Calculated properties

r2SCAN+D4 run on rock-salt EuSe [Fm-3m] (remark: the same as without the splitting, since it is a metal in r²SCAN+D4) finished: highest phonon at Γ with LO-TO splitting = 137 cm⁻¹ [experimental value: zone-centre LO phonon 182 cm⁻¹ (cubic, 300 K, IR measurement)]
r2SCAN+U run on BaMnO3 [P63mc] (remark: with HSE06's ε∞) finished: highest phonon at Γ with LO-TO splitting = 690 cm⁻¹
r2SCAN+D3 run on perovskite TbMnO₃ (remark: with HSE06's ε∞) finished: highest phonon at Γ with LO-TO splitting = 737 cm⁻¹
HSEsol run on rock-salt RbCl [Fm-3m] finished: highest phonon at Γ with LO-TO splitting = 173 cm⁻¹, LO phonon at Γ = 173 cm⁻¹ [experimental value: zone-centre LO phonon 176 cm⁻¹ (NaCl structure, 300 K, inelastic neutron scattering)]
PBE+D3 run on PtSe₂ [P-3m1] (remark: the same as without the splitting, since it is a metal in PBE+D3) finished: highest phonon at Γ with LO-TO splitting = 217 cm⁻¹
HSE06 run on wurtzite GaN [P6₃mc] finished: highest phonon at Γ with LO-TO splitting = 753 cm⁻¹ [experimental value: zone-centre LO phonon 735 cm⁻¹ (wurtzite, 298 K, A1, Raman)]
PBE+D3 run on Al₂W₃O₁₂ [Pbcn] (remark: D3 may have made this false) finished: highest phonon at Γ with LO-TO splitting = 1032 cm⁻¹
r2SCAN0 run on diamond (C) finished: highest phonon at Γ with LO-TO splitting = 1390 cm⁻¹ [experimental value: zone-centre LO phonon 1332 cm⁻¹ (diamond)]
RPBE run on rock-salt BaSe [Fm-3m] finished: highest phonon at Γ with LO-TO splitting = 159 cm⁻¹, LO phonon at Γ = 159 cm⁻¹ [experimental value: zone-centre LO phonon 156 cm⁻¹]
HSE06+D3 run on sanmartinite (ZnWO₄) finished: highest phonon at Γ with LO-TO splitting = 940 cm⁻¹
r2SCAN+D4 run on CdO [Fm-3m] finished: highest phonon at Γ with LO-TO splitting = 461 cm⁻¹, LO phonon at Γ = 461 cm⁻¹ [experimental value: zone-centre LO phonon 65.5 meV]
B3LYP run on alpha-Ti₃AlC₂ (remark: the same as without the splitting, since it is a metal in B3LYP) finished: highest phonon at Γ with LO-TO splitting = 667 cm⁻¹
RPBE run on NaI [Fm-3m] finished: highest phonon at Γ with LO-TO splitting = 154 cm⁻¹, LO phonon at Γ = 154 cm⁻¹ [experimental value: zone-centre LO phonon 21.8 meV (300 K)]
r2SCAN+D4 run on xenotime YPO₄ finished: highest phonon at Γ with LO-TO splitting = 1190 cm⁻¹
B3LYP run on monoclinic K₃YF₆ finished: highest phonon at Γ with LO-TO splitting = 459 cm⁻¹
BLYP run on rutile MgF₂ finished: highest phonon at Γ with LO-TO splitting = 584 cm⁻¹